[r²SCAN molecular dynamics] hexagonal SiC (P6₃mc, hexagonal), PKA on the Si sublattice, 4H polytype, PKA on one of the inequivalent sites with 4 C nearest neighbors, 192-atom supercell at 0 K, recoil along [0.83 -1 0.17 -0.06], 51° from the direction to a bonded neighbor, impact parameter 0.6 Å with the C atom 3.6 Å ahead, single trajectory at a PKA energy of 51.4 eV: distance of the primary knock-on atom (PKA) from its initial position at 3.6 fs = 0.67 Å, distance of the primary knock-on atom (PKA) from its initial position at 4.82 fs = 0.88 Å, distance of the primary knock-on atom (PKA) from its initial position at 7.34 fs = 1.31 Å, distance of the primary knock-on atom (PKA) from its initial position at 11.4 fs = 1.93 Å, distance of the primary knock-on atom (PKA) from its initial position at 16.18 fs = 2.46 Å, distance of the primary knock-on atom (PKA) from its initial position at 24.53 fs = 2.79 Å
[r²SCAN molecular dynamics] C (Fd-3m), recoiling C atom, bonded to 4 C, 184-atom cell at 0 K, kicked along [-1 -0.52 -0.09], 43° from pointing at a bonded neighbour, on a line that passes 0.8 Å from the C atom 2.4 Å ahead, one trajectory after a recoil of 39.1 eV: distance of the primary knock-on atom (PKA) from its initial position at 24.57 fs = 2.37 Å, distance of the primary knock-on atom (PKA) from its initial position at 36.2 fs = 2.62 Å, distance of the primary knock-on atom (PKA) from its initial position at 54.22 fs = 2.30 Å, distance of the primary knock-on atom (PKA) from its initial position at 81.01 fs = 1.99 Å, distance of the primary knock-on atom (PKA) from its initial position at 122.18 fs = 1.92 Å, distance of the primary knock-on atom (PKA) from its initial position at 180.42 fs = 2.07 Å
[r²SCAN molecular dynamics] HfO₂, PKA on the O sublattice, monoclinic baddeleyite structure, axes a < b < c, β = 99°, bonded to 3 Hf, 192-atom cell at 0 K, kicked along [0.79 -1 0.68], 33° from pointing at a bonded neighbour, on a line that passes 1.0 Å from the O atom 2.6 Å ahead, one trajectory after a recoil of 29.7 eV: distance of the primary knock-on atom (PKA) from its initial position at 28.05 fs = 3.22 Å, distance of the primary knock-on atom (PKA) from its initial position at 41.64 fs = 3.96 Å, distance of the primary knock-on atom (PKA) from its initial position at 62.87 fs = 4.25 Å, distance of the primary knock-on atom (PKA) from its initial position at 93.45 fs = 5.10 Å, distance of the primary knock-on atom (PKA) from its initial position at 139.97 fs = 4.91 Å, distance of the primary knock-on atom (PKA) from its initial position at 209.62 fs = 4.85 Å
[r²SCAN molecular dynamics] cubic Ge (Fd-3m, cubic), PKA on the Ge sublattice, PKA coordinated by 4 Ge, 144-atom supercell, 0 K, recoil direction [-1 -0.32 -0.49], 54° from the direction to a bonded neighbor, impact parameter 0.6 Å with the Ge atom 4.7 Å ahead, single trajectory, PKA energy 14.3 eV: distance of the primary knock-on atom (PKA) from its initial position at 58.34 fs = 2.82 Å, distance of the primary knock-on atom (PKA) from its initial position at 91.8 fs = 3.39 Å, distance of the primary knock-on atom (PKA) from its initial position at 133.47 fs = 3.82 Å, distance of the primary knock-on atom (PKA) from its initial position at 200.97 fs = 4.36 Å, distance of the primary knock-on atom (PKA) from its initial position at 298.44 fs = 5.09 Å, distance of the primary knock-on atom (PKA) from its initial position at 447.39 fs = 4.88 Å
[r²SCAN molecular dynamics] SiGe (F-43m), recoiling Si atom, bonded to 4 Ge, 144-atom cell at 0 K, kicked about 3° off [-1-1-1], 68° from pointing at a bonded neighbour, on a line that passes 2.1 Å from the Ge atom 4.1 Å ahead, one trajectory after a recoil of 9.95 eV: distance of the primary knock-on atom (PKA) from its initial position at 415.33 fs = 4.69 Å
[r²SCAN molecular dynamics] cubic MgO (Fm-3m, cubic), PKA on the O sublattice, one 27.1 eV recoil event along [-0.73 -0.14 -1] in a 184-atom cell at 0 K, 6-fold coordinated by Mg, launched 37° from the vector to a bonded neighbour, initial line of flight passing 0.6 Å from the O atom 2.9 Å ahead: distance of the primary knock-on atom (PKA) from its initial position at 2.49 fs = 0.45 Å, distance of the primary knock-on atom (PKA) from its initial position at 3.74 fs = 0.66 Å, distance of the primary knock-on atom (PKA) from its initial position at 5.66 fs = 0.97 Å, distance of the primary knock-on atom (PKA) from its initial position at 8.45 fs = 1.36 Å, distance of the primary knock-on atom (PKA) from its initial position at 12.72 fs = 1.82 Å, distance of the primary knock-on atom (PKA) from its initial position at 19.03 fs = 2.38 Å
[r²SCAN molecular dynamics] Si3N4, recoiling N atom, β-Si3N4 structure, off the threefold axes, bonded to 3 Si, 182-atom cell at 0 K, kicked about 3° off the line of one of its bonds, towards that neighbour, 3° from pointing at a bonded neighbour, 90° from the c axis, on a line that passes 0.1 Å from the Si atom 1.7 Å ahead, one trajectory after a recoil of 46.9 eV: distance of the primary knock-on atom (PKA) from its initial position at 2.66 fs = 0.64 Å, distance of the primary knock-on atom (PKA) from its initial position at 3.6 fs = 0.79 Å, distance of the primary knock-on atom (PKA) from its initial position at 5.36 fs = 0.83 Å, distance of the primary knock-on atom (PKA) from its initial position at 8.17 fs = 0.60 Å, distance of the primary knock-on atom (PKA) from its initial position at 12.01 fs = 0.31 Å, distance of the primary knock-on atom (PKA) from its initial position at 17.83 fs = 0.73 Å
[r²SCAN molecular dynamics] cubic Si (Fd-3m, cubic), PKA on the Si sublattice, PKA coordinated by 4 Si, 144-atom supercell, 0 K, recoil direction [0.29 0 -1], 44° from the direction to a bonded neighbor, impact parameter 1.4 Å with the Si atom 4.3 Å ahead, single trajectory, PKA energy 24.8 eV: distance of the primary knock-on atom (PKA) from its initial position at 36.24 fs = 3.42 Å, distance of the primary knock-on atom (PKA) from its initial position at 55.14 fs = 3.66 Å, distance of the primary knock-on atom (PKA) from its initial position at 82.2 fs = 3.41 Å
[r²SCAN molecular dynamics] hexagonal AlN (P6₃mc, hexagonal), PKA on the Al sublattice, wurtzite, coordinated by 4 N, 192-atom supercell at 0 K, recoil direction about 3° from [11-20] and 33° from the direction to a bonded neighbor, impact parameter 0.2 Å with the Al atom 3.1 Å ahead, single trajectory at a recoil energy of 61.6 eV: distance of the primary knock-on atom (PKA) from its initial position at 35.64 fs = 2.89 Å, distance of the primary knock-on atom (PKA) from its initial position at 53.53 fs = 2.64 Å, distance of the primary knock-on atom (PKA) from its initial position at 80.51 fs = 1.94 Å, distance of the primary knock-on atom (PKA) from its initial position at 120.18 fs = 0.47 Å, distance of the primary knock-on atom (PKA) from its initial position at 179.93 fs = 0.63 Å, distance of the primary knock-on atom (PKA) from its initial position at 269.91 fs = 0.22 Å
[r²SCAN molecular dynamics] SiO₂, PKA on the Si sublattice, alpha-quartz phase, 4 bonds to oxygen, simulation cell of 180 atoms at 0 K, initial velocity roughly 3° from straight at a bond partner, 3° from head-on to a bonded neighbour and 109° from c, O atom 1.6 Å forward along the launch line and 0.1 Å off it, one run with recoil energy 29.7 eV: distance of the primary knock-on atom (PKA) from its initial position at 3.94 fs = 0.52 Å, distance of the primary knock-on atom (PKA) from its initial position at 5.61 fs = 0.65 Å, distance of the primary knock-on atom (PKA) from its initial position at 7.39 fs = 0.73 Å, distance of the primary knock-on atom (PKA) from its initial position at 11.34 fs = 0.78 Å, distance of the primary knock-on atom (PKA) from its initial position at 16.8 fs = 0.79 Å, distance of the primary knock-on atom (PKA) from its initial position at 24.62 fs = 0.73 Å